Calculated properties

With HSE06, we obtain for the (110) surface of W2Co3Pt4 (C2/m) (10.3 Å film) a net magnetic moment of 0.54 μB per atom. Calculations on the (100) surface of LuAu3 (Pmmn) (9.8 Å film) with WC (remark: doubtful: it includes the strain energy of another functional's geometry) yield a surface energy of 1.43 J/m². With PBEsol, we obtain for a neutral Ti-site vacancy (4-fold site) in Ti3SiO8 (Cm) (36-atom cell, from the pure elements) a formation energy of 14.90 eV. With OFR2, we obtain for Mo-site Ta in VMoO5 (P4/n) (1 in 4) a density of states within about 0.4 eV of the Fermi level of 0.151 states/eV per atom, a spin polarisation near the Fermi level of 61.47 %, a net spin moment of the cell of 2.962 μB and a largest spin moment on one atom of 0.638 μB. With r²SCAN, we obtain for the (010) surface of Co3Si (Cmcm) (3.7 Å film) (remark: doubtful) a net magnetic moment of 1.24 μB per atom. With r2SCAN+SOC, we obtain for ScAu4 (I4/m) a volume of 17.6 Å³ per atom. With WC, we obtain for a neutral H interstitial in KHBr2 (P63/mmc) (32-atom cell) (remark: doubtful) a net spin moment of the cell of 0.000 μB and a largest spin moment on one atom of 0.000 μB. Calculations on CaLaZnIn (F-43m) with PBEsol yield a density of states within about 0.2 eV of the Fermi level of 0.553 states/eV per atom, a mean Fermi velocity of 4.365 10⁵ m/s, a shear modulus (Hill average) of 27.65 GPa, a Young's modulus (Hill average) of 69.34 GPa, an elastic constant C11 of 70.81 GPa and an elastic constant C12 of 35.05 GPa. With LDA (VWN), we obtain for TiNb3CN3 (Pm-3m) a density of states within about 0.4 eV of the Fermi level of 0.467 states/eV per atom. With HSE06, we obtain for Ag3TeSeS2F (Cm) an onset of strong absorption (10 per μm) of 2.727 eV, a reflectance at 589 nm of 18.67 %, a refractive index at 589 nm of 2.522, an extinction coefficient at 589 nm of 0.000, a refractive index at 193 nm of 2.026 and an extinction coefficient at 193 nm of 1.062. Calculations on a two-dimensional crystal of HfSTe (Pm) (1 layer) with HSE06+D3(BJ) (remark: doubtful: the cells may differ in a second way, such as a distortion that only some of them made, so their differences needn't come from the stated change) yield a calculated band gap of 0.55 eV. With PBEsol, we obtain for La6Sc3CoPt5 (Pm) (middle pair) a density of states within about 0.4 eV of the Fermi level of 0.991 states/eV per atom and an interaction energy of the pair (negative for attraction) of -0.047 eV.